1. La3Pt3Ge (P-1), neutral La vacancy (15-fold site), 28-atom cell: r²SCAN mean outward relaxation of the nearest neighbours around the defect -0.053 Å, displacement d_max of the most displaced host atom 0.408 Å
2. tetragonal Al₅CuNi₃Ir (#99), neutral Al_Ni defect (next to 8 Al), 40 atoms per supercell: r²SCAN mean outward relaxation of the nearest neighbours around the defect 0.104 Å, displacement d_max of the most displaced host atom 0.107 Å
3. rhombohedral Al₃Co₃Si (#166), neutral Vac_Si defect, 28 atoms per supercell: r²SCAN mean outward relaxation of the nearest neighbours around the defect 0.075 Å, displacement d_max of the most displaced host atom 0.075 Å
4. tetragonal Ni₉CeSi₂ (#141), neutral Vac_Ni defect (12-fold site), 24 atoms per supercell: r²SCAN mean outward relaxation of the nearest neighbours around the defect -0.002 Å, displacement d_max of the most displaced host atom 0.034 Å
5. tetragonal CoMo₂Ti₃ (#123), neutral Vac_Ti defect (14-fold site), 24 atoms per supercell: r²SCAN mean outward relaxation of the nearest neighbours around the defect -0.035 Å, displacement d_max of the most displaced host atom 0.196 Å
6. In6P2AsSb3 (Pmm2), neutral As-on-P antisite (site 2 of 2), 24-atom cell: r²SCAN mean outward relaxation of the nearest neighbours around the defect 0.059 Å, displacement d_max of the most displaced host atom 0.067 Å
7. trigonal VW₃S₄Se₄ (#156), neutral Va_W defect (next to 6 Se), 36 atoms per supercell: r2SCAN+D3(BJ) mean outward relaxation of the nearest neighbours around the defect -0.036 Å, displacement d_max of the most displaced host atom 0.047 Å
8. triclinic AgC₂N₂H₄S (#2), neutral Vac_H defect (site 1 of 4), 60 atoms per supercell: GGA-PBEsol mean outward relaxation of the nearest neighbours around the defect 0.085 Å, displacement d_max of the most displaced host atom 0.246 Å
9. orthorhombic InSc₂Mg (#47), neutral Vac_In defect, 32 atoms per supercell: r²SCAN mean outward relaxation of the nearest neighbours around the defect 0.010 Å, displacement d_max of the most displaced host atom 0.081 Å
10. tetragonal AlGa₈Sc₂ (#123), neutral Al_Ga defect (site 3 of 3), 44 atoms per supercell: r²SCAN mean outward relaxation of the nearest neighbours around the defect 0.002 Å, displacement d_max of the most displaced host atom 0.149 Å
11. ZrVO4 (P2/c), neutral V vacancy, 24-atom cell: r²SCAN mean outward relaxation of the nearest neighbours around the defect 0.199 Å, displacement d_max of the most displaced host atom 0.309 Å
12. tetragonal Fe₄ZrP₂ (#136), neutral Vac_Fe defect, 28 atoms per supercell: r²SCAN mean outward relaxation of the nearest neighbours around the defect -0.065 Å, displacement d_max of the most displaced host atom 0.132 Å